Simulation summary

Within r2SCAN-L, trigonal CoFeBaO6 (P312, #149) (external pressure of 1.5 GPa) is found to have a net spin moment of 0.56 μB per atom.
Within PBEsol, monoclinic NiHf2Si2 (C2/m, #12) is found to have an average DOS within approximately ±0.2 eV of the Fermi level of 0.545 states/eV per atom, a polycrystalline shear modulus in the Voigt-Reuss-Hill approximation of 89.93 GPa, an isotropic Young's modulus in the Voigt–Reuss–Hill (VRH) scheme of 230.6 GPa, a polycrystalline Poisson's ratio ν (Hill average) of 0.282, a vL (polycrystal) of 5.370 km s⁻¹ and a polycrystalline transverse sound velocity of 2.959 km s⁻¹.
Within SevenNet-0 (machine-learned potential), hexagonal ZnRbCO3F (P-6m2, #187) is found to have a frequency of the lowest Γ-point optical mode (negative values denote imaginary frequencies) of -309.0 cm⁻¹.
Within HSE06+D3(BJ), Bi5SbS4Te5 (P3m1) is found to have a calculated minimum vertical band gap of 0.601 eV.
Within PBEsol, monoclinic NiV3O8 (Cm, #8) is found to have a net spin moment of 0.25 μB per atom.
rhombohedral AlBSb2 (R3m, #160) was studied in r2SCAN, where its C33 equals 168.2 GPa, its C44 equals 37.63 GPa, its polycrystalline Poisson's ratio ν (Hill average) equals 0.235, its empirically estimated Vickers hardness equals 6.704 GPa, its vL (polycrystal) equals 5.104 km s⁻¹ and its polycrystalline transverse sound velocity equals 3.003 km s⁻¹.
tetragonal SnZnMn6N2 (P4/mmm, #123) was studied in r2SCAN, where its net spin moment equals 2.05 μB per atom.
Within SevenNet-0 (machine-learned potential), orthorhombic CrMo6Ta (Cmmm, #65) (remark: without LO-TO splitting) is found to have an ω_max(Γ) of 195 cm⁻¹.
La2AgPb (Fm-3m) was studied in optB86b-vdW, where its frequency of the lowest Γ-point optical mode (negative values denote imaginary frequencies) equals 57.79 cm⁻¹.
Within HSE06, Ge3S5Te (P3m1) (on the lattice of Hf3S5Te) is found to have a calculated band gap of 0.00 eV.
AlSe2 (P-3m1) was studied in PBEsol+D3(BJ) (remark: doubtful: it includes the strain energy of another functional's geometry), where its formation energy equals -0.54 eV atom⁻¹.
Within PET-OMAD-S+D3(BJ) (machine-learned potential), rhombohedral Ga6InN7 (R3m, #160) (-0.5% uniaxial deformation along [1-100]) is found to have an E_strain of 0.205 meV atom⁻¹ and a uniaxial stress σ (positive in tension) of -1.153 GPa.
Na2ZrSeO6 (R-3) (-1% biaxial strain in the (0001) plane) was studied in HSE06+BSE, where its binding energy Eb of the lowest-energy direct exciton equals 0.536 eV and its n_BSE(589 nm) equals 2.027.
orthorhombic Al5AsSe4 (Immm, #71) was studied in MACE-MPA-0 (machine-learned potential), where its frequency of the lowest Γ-point optical mode (negative values denote imaginary frequencies) equals 66.92 cm⁻¹.
tetragonal PtBaK2O4 (I-4m2, #119) (ε_biax = +2% in the (001) plane, all other strains zero) was studied in r2SCAN, where its average DOS within approximately ±0.2 eV of the Fermi level equals 1.429 states/eV per atom, its E_strain equals 8.070 meV atom⁻¹ and its average in-plane stress (σxx + σyy)/2 (tensile > 0) equals 3.603 GPa.
Within GAM, tetragonal AuCuCs2Cl6 (I4/mmm, #139) is found to have an orientationally averaged effective hole mass (harmonic average) of 0.523 m_e, a polycrystalline shear modulus in the Voigt-Reuss-Hill approximation of 6.54 GPa, an isotropic Young's modulus in the Voigt–Reuss–Hill (VRH) scheme of 17.04 GPa, a C11 of 23.49 GPa and a C12 of 11.89 GPa.
Within PET-OMat-S (machine-learned potential), orthorhombic In3CdZn2Ba6 (Immm, #71) is found to have a frequency of the lowest Γ-point optical mode (negative values denote imaginary frequencies) of 23.33 cm⁻¹.
Within r2SCAN, orthorhombic VTi3SiC2 (Cmcm, #63) is found to have a density of 4.804 g/cc, an average nearest-neighbor distance ⟨dNN⟩ of 2.130 angstrom, a cell parameter a of 3.155 angstrom, a b lattice parameter of 10.25 angstrom, a unit-cell parameter c of 10.55 angstrom and a mean distance between the vanadium site and the 2 closest atoms of 2.031 angstrom.
Within WC, an ultrathin sheet of GaB3N2P2 is found to have an E_vac − E_VBM of 5.21 eV.
Within PBEsol, Mg2ZnO3 (I4/mmm) (+1% biaxial strain in the (100) plane, other dimensions held) is found to have a static εr of 14.9.
SnSi7 (P-4m2) (on the lattice of GeSi7) was studied in GFN1-xTB (tight binding), where its polycrystalline shear modulus in the Voigt-Reuss-Hill approximation equals 36.04 GPa, its isotropic Young's modulus in the Voigt–Reuss–Hill (VRH) scheme equals 96.53 GPa, its C11 equals 156.8 GPa, its C12 equals 59.40 GPa, its C13 equals 82.54 GPa and its C33 equals 137.4 GPa.
monoclinic Zr6B3N2 (C2/m, #12) was studied in MACE-MPA-0 (machine-learned potential), where its cell volume per atom equals 14.8 A^3/atom.
tetragonal SnPd2U2 (P4/mbm, #127) was studied in PET-OMat-S (machine-learned potential), where its formation energy equals -0.27 eV atom⁻¹.
cubic TlAt (Fm-3m, #225) was studied in LDA, where its cell volume per atom equals 41.2 A^3/atom.
monoclinic La3AsS3 (P21/m, #11) (-0.8% uniaxial deformation along [001]) was studied in HSE06, where its cell parameter a equals 8.158 angstrom, its b lattice parameter equals 4.345 angstrom, its unit-cell parameter c equals 11.58 angstrom, its density equals 4.832 g/cc, its average nearest-neighbor distance ⟨dNN⟩ equals 2.842 angstrom and its minimum distance from La to its nearest neighbors equals 2.727 angstrom.
cubic NbTi3N (Pm-3m, #221) (lattice fixed to that of Hf3NbN) was studied in PBEsol, where its average DOS within approximately ±0.2 eV of the Fermi level equals 0.726 states/eV per atom, its polycrystalline shear modulus in the Voigt-Reuss-Hill approximation equals 45.36 GPa, its isotropic Young's modulus in the Voigt–Reuss–Hill (VRH) scheme equals 113.8 GPa, its C11 equals 106.8 GPa, its C12 equals 62.11 GPa and its C44 equals 72.58 GPa.
trigonal La2GeBr2 (P-3m1, #164) was studied in rev-vdW-DF2, where its frequency of the lowest Γ-point optical mode (negative values denote imaginary frequencies) equals 67.88 cm⁻¹.
RhPt3Pd2 (P4/mmm) was studied in r2SCAN, where its cell parameter a equals 2.764 angstrom, its unit-cell parameter c equals 11.72 angstrom, its density equals 16.71 g/cc and its average nearest-neighbor distance ⟨dNN⟩ equals 2.741 angstrom.
cubic WCoPb2O6 (Fm-3m, #225) was studied in r2SCAN, where its net spin moment equals 0.30 μB per atom.
Within rev-vdW-DF2+SOC, monoclinic MnO4 (P2/m, #10) (ferromagnetic (100) planes stacked antiferromagnetically) is found to have an average DOS within approximately ±0.4 eV of the Fermi level of 0.689 states/eV per atom, a maximum spin magnetic moment on a single atom of 1.088 Bohr magnetons, a maximum on-site orbital magnetic moment (absolute value) of 0.019 Bohr magnetons and an energy referenced to the solution from a ferromagnetic initial guess of 36.25 meV per Mn atom.
orthorhombic BiCu6SbSe8 (Amm2, #38) (biaxially strained by +3.6% in the (001) plane) was studied in PBEsol, where its cell volume per atom equals 23.0 A^3/atom.
AlB2-type NbB2 was studied in r2SCAN, where its average DOS within approximately ±0.2 eV of the Fermi level equals 0.331 states/eV per atom, its average electron speed at the Fermi level equals 8.520 10⁵ m/s, its polycrystalline shear modulus in the Voigt-Reuss-Hill approximation equals 212.5 GPa, its isotropic Young's modulus in the Voigt–Reuss–Hill (VRH) scheme equals 514.4 GPa, its C11 equals 611.0 GPa and its C12 equals 120.0 GPa. When NbB2 (P6/mmm) is measured, the Young's modulus is 630 GPa.